Computed values

hydroxylated α-cristobalite SiO2(101) with 4.9 single silanols per nm², reaction O-H* + Ni(dmamp)2 → O-Ni(dmamp)* + Hdmamp (first ligand exchange; dmamp = 1-dimethylamino-2-methyl-2-propoxo), lateral cell area of 1.63 nm² by transition-state theory on ωB97M-V//r2SCAN+rVV10 (remark: r2SCAN+rVV10 missed its lab check on barriers; a higher saddle may lie on the way; a lower path may exist; a spin crossing wasn't calculated; the products lie above the transition state) => base-10 logarithm of the rate constant (s⁻¹) at 100 °C, with the adsorbed state as the initial state 9.3, base-10 logarithm of the rate constant (s⁻¹) at 200 °C, with the adsorbed state as the initial state 10.1, base-10 logarithm of the rate constant (s⁻¹) at 300 °C, with the adsorbed state as the initial state 10.6, base-10 logarithm of the rate constant (s⁻¹) at 400 °C, with the adsorbed state as the initial state 11.0